Simulation summary

* initially clean Si(100)-p(2×2) with buckled dimers after adsorption of 5.1 HCl molecules per nm², cell area 1.18 nm²: HSE06//r2SCAN+rVV10 (remark: a rebuilt layer, which a real surface needn't reach; r2SCAN+rVV10 missed its lab check on level shifts) shift of the vacuum level from the unmodified surface (against the potential deep in the slab) 0.54 eV
* initially bare amorphous Al$_{2}$O$_{3}$ surface at an adsorbed HCl coverage of 14.4 nm⁻², cell area 1.11 nm²: r2SCAN+rVV10 (remark: a rebuilt layer, which a real surface needn't reach; one patch of a glass that a learned potential made) shift of the vacuum level from the unmodified surface (against the potential deep in the slab) 0.39 eV
* initially bare amorphous HfO$_{2}$ surface at an adsorbed HF coverage of 10.0 nm⁻², cell area 1.20 nm²: HSE06//r2SCAN+rVV10 (remark: a rebuilt layer, which a real surface needn't reach; one patch of a glass that a learned potential made) shift of the vacuum level from the unmodified surface (against the potential deep in the slab) 0.12 eV
* a rearranged form of amorphous SiO2 with F, after replacing 2.8 O per nm² by 2 F each, 1.45 nm² cell: RPBE//r2SCAN+rVV10 (remark: one patch of a glass that a learned potential made) shift of the vacuum level from the unmodified surface (against the potential deep in the slab) 0.03 eV